DFT results

In7GaP8 in F-43m was studied in r2SCAN+rVV10, where its magnetic moment per atom equals 0.00 μB/atom. ZnAl4ZrN6 in Cm was studied in r²SCAN, where its magnetic moment per atom equals 0.00 μB/atom. KTi2SbO6 in P-3 was studied in r²SCAN, where its magnetic moment per atom equals 0.00 μB/atom. Ti2N2F in C2/c was studied in r²SCAN, where its magnetic moment per atom equals 0.00 μB/atom. Within r2SCAN+rVV10, Rb2BeI4 in P2_1/m is found to have a magnetic moment per atom of 0.00 μB/atom. Ca3MgPd2Ag in Cmcm was studied in r²SCAN, where its magnetic moment per atom equals 0.00 μB/atom. Within LDA, BaLaScZrO6 in P2_1/m is found to have a magnetic moment per atom of 0.00 μB/atom. Within r²SCAN, InWO4 in Pnma is found to have a magnetic moment per atom of 0.00 μB/atom. Within r²SCAN, Pd4Ag3Hg in Pmmm is found to have a magnetic moment per atom of 0.00 μB/atom. SrAlSiN3 in Cc was studied in r2SCAN+rVV10, where its magnetic moment per atom equals 0.00 μB/atom. Cd2SbAs in P2_1/c was studied in r2SCAN+rVV10, where its magnetic moment per atom equals 0.00 μB/atom. Within r²SCAN, Ba2PbTiO6 in Fm-3m is found to have a magnetic moment per atom of 0.00 μB/atom. Li2CuO3 in C2/m was studied in r2SCAN+U+rVV10 (remark: the magnetic order is undecided), where its magnetic moment per atom equals 0.17 μB/atom. Within r²SCAN, FeCo4Ni3 in I4/mmm is found to have a magnetic moment per atom of 1.54 μB/atom. In4ON3 in I-42m was studied in r2SCAN+rVV10, where its magnetic moment per atom equals 0.00 μB/atom. Dy2Ni9Ga8 in R-3m was studied in r²SCAN (remark: 4f moments left out; the magnetic order is undecided), where its magnetic moment per atom equals 0.05 μB/atom.